Computed values

1. Bi2Al4O9 (space group Pbam), +6.75% shear strain between [001] and [010]: HSE06@PBE theoretical band gap 4.01 eV
2. FeMoP (space group Pnma), uniaxial ε_[001] = +1.5%, ε⊥ = 0: DFT (PBEsol) theoretical band gap 0.00 eV
3. Sr2BN2Br (space group R-3m), -3% biaxial strain in the (0001) plane: DFT (PBE) theoretical smallest direct gap 3.245 eV
4. SiGe (space group Ama2), uniaxial strain ∥ [100]: +1.6%: Tersoff (force field) volume 21.5 Å³/atom
5. Al3GaIn2P6 (space group Cm), uniaxial ε_[010] = +2%, ε⊥ = 0: PW91 theoretical smallest direct gap 1.524 eV
6. In2HgTe4 (space group Aem2): revTPSS (remark: doubtful: it includes the strain energy of another functional's geometry) formation energy -0.24 eV/atom
7. Zr2AsO (space group R-3m), at p = 7.5 GPa: DFT (PBEsol) lattice constant a 3.448 Å, lattice constant c 17.45 Å, density 7.583 g/cm³, mean distance to the nearest neighbour 2.382 Å
8. TaZr2HfSi4 (space group Pmmm): DFT (r2SCAN) (remark: doubtful: it includes the strain energy of another functional's geometry) formation energy -0.43 eV/atom
9. Ru2CeSi2 (space group I4/mmm), -0.5% equibiaxial strain in (001): DFT (PBEsol) strain normal to the (001) plane 0.418 %
10. ZrSr2N2F2 (space group I4/mmm), at p = 10 GPa: DFT (PBEsol) theoretical smallest direct gap 0.713 eV
11. GaIn4N2As3 (space group R3m): PET-MAD-S 1.6 (machine-learned potential) lowest optical phonon at the zone centre (negative if imaginary) 32.04 cm⁻¹
12. Ba2AlTaO6 (space group P4/mmm), +1% biaxial strain in the (001) plane: DFT (PBEsol) (remark: doubtful) hole mass (harmonic mean over directions) 1.329 m_e
13. cesium trichlorotitanate(III) (space group P63/mmc), -0.5% equibiaxial strain in (0001): DFT (PBE) (remark: doubtful: the k-mesh, or the interpolation on it, may be too coarse) net magnetic moment 0.23 μB/atom
14. Ca2BiTaO6 (space group P4/mmm): DFT (r2SCAN) density 6.301 g/cm³, mean distance to the nearest neighbour 2.212 Å, lattice constant a 4.212 Å, lattice constant c 8.410 Å, mean distance from the Ca site to its 12 nearest neighbours 2.981 Å
15. ZnBe3O4 (space group I-42m): r2SCAN+rVV10 elastic constant C33 277.1 GPa, elastic constant C44 156.8 GPa, Poisson's ratio (Hill average) 0.264, longitudinal speed of sound in a polycrystal 9.317 km/s, transverse speed of sound in a polycrystal 5.274 km/s, elastic Debye temperature 877.7 K
16. NiCoSi4 (space group P4/mmm), at p = 1.5 GPa: DFT (LDA) lowest optical phonon at the zone centre (negative if imaginary) 189.3 cm⁻¹